| Compound | Case | Theory | Remark | Result |
|---|---|---|---|---|
| bare Ni(111) | ordered monolayer of the carboxylic acid C3H6O2 (R-COOH → RCOO* + ½ H2, R = ethyl), 3.85 molecules per nm², 1 per cell | rev-vdW-DF2 | not checked against measurements | reaction energy per molecule (from the uncoated surface and the gas, negative if favourable) -0.97 eV; reaction energy per area (from the uncoated surface and the gas, negative if favourable) -3.7 eV/nm²; work function of the uncoated surface 5.37 eV |
| unfunctionalized TiN(100) | ordered monolayer of the alkyne C20H38 (R-C≡CH → RCC* + ½ H2, R = octadecyl), grafting density 3.74 molecules/nm², 1 per simulation cell | r2SCAN+rVV10 on rev-vdW-DF2 geometries | not checked against measurements | reaction energy per molecule (from the uncoated surface and the gas, negative if favourable) -1.99 eV; work function of the uncoated surface 2.80 eV |
| bare Al(111) | ordered monolayer of the alcohol C18H38O (R-OH → RO* + ½ H2, R = octadecyl), 3.63 molecules per nm², 1 per cell | optB88-vdW on rev-vdW-DF2 geometries | not checked against measurements; a thicker slab binds a little more weakly | reaction energy per molecule (from the uncoated surface and the gas, negative if favourable) -3.28 eV |
| adsorbate-free Au(111) surface | ordered monolayer of the alcohol C4H10O (R-OH → RO* + ½ H2, R = butyl), grafting density 5.49 molecules/nm², 2 per simulation cell | r2SCAN+rVV10 on rev-vdW-DF2 geometries | not checked against measurements; without the herringbone reconstruction | reaction energy per molecule (from the uncoated surface and the gas, negative if favourable) 0.56 eV; work function of the uncoated surface 5.28 eV |
| adsorbate-free Rh(111) surface | ordered monolayer of the thiol C11H25NS (R-SH → RS* + ½ H2, R = 11-aminoundecyl), grafting density 5.36 molecules/nm², 1 per simulation cell | optB88-vdW on rev-vdW-DF2 geometries | not checked against measurements | reaction energy per molecule (from the uncoated surface and the gas, negative if favourable) -3.10 eV |
| adsorbate-free Co(0001) surface | ordered monolayer of the sulfonic acid C6H6O3S (R-SO3H → RSO3* + ½ H2, R = phenyl), grafting density 3.81 molecules/nm², 2 per simulation cell | optB88-vdW on rev-vdW-DF2 geometries | not checked against measurements | reaction energy per molecule (from the uncoated surface and the gas, negative if favourable) -1.85 eV |
| unfunctionalized GaN(10-10) | ordered monolayer of the amine C18H39N (R-NH2 → RNH2*, R = octadecyl), grafting density 2.43 molecules/nm², 2 per simulation cell | r2SCAN+rVV10 on rev-vdW-DF2 geometries | not checked against measurements; protons moved, so the layer isn't quite the equation's product | reaction energy per molecule (from the uncoated surface and the gas, negative if favourable) -3.59 eV |
| clean rutile TiO₂(110) | ordered monolayer of the amine C18H39N (R-NH2 → RNH2*, R = octadecyl), grafting density 3.49 molecules/nm², 2 per simulation cell | r2SCAN+rVV10 on rev-vdW-DF2 geometries | not checked against measurements; sensitive to the slab's thickness | reaction energy per molecule (from the uncoated surface and the gas, negative if favourable) -2.81 eV |